DFT results

## the reaction AlH* → Al* + H* on Al/Cu-terminated θ-CuAl2(101)
rev-vdW-DF2 results
Al-H bond length in the transition state (breaking bond): 2.01 Å
TS imaginary mode frequency with a frozen slab (absolute value): 433 cm^-1
net atomic Bader charges summed over the adsorbate in the transition state: -0.30 e
ZPE correction to Ea,fwd: -0.04 eV